Simulation summary

## gas-phase ion-pair formation e⁻ + Al(iPr)Cl → Al(iPr)⁺ + Cl⁻ + e⁻
r2SCAN-D4//ωB97X-D3(BJ) results
remark: not checked against measurements
0 K thermochemical limit for the reaction: 7.44 eV

## the gas-phase dissociative ionization e⁻ + GeEtCl → GeCl⁺ + C2H5 + 2 e⁻
B2GP-PLYP-D3(BJ)//ωB97X-D3(BJ) results
remark: not checked against measurements
0 K thermochemical limit for the reaction: 9.87 eV

## gas-phase ion-pair formation e⁻ + CoCl2(NMe3) → CoCl2⁻ + NMe3⁺ + e⁻
B2GP-PLYP-D3(BJ)//ωB97X-D3(BJ) results
remark: not checked against measurements; spin-contaminated
0 K thermochemical limit for the reaction: 6.38 eV

## the gas-phase dissociative ionization e⁻ + PBr → P + Br⁺ + 2 e⁻
PBE0-D3(BJ)//ωB97X-D3(BJ) results
remark: not checked against measurements
0 K thermochemical limit for the reaction: 14.66 eV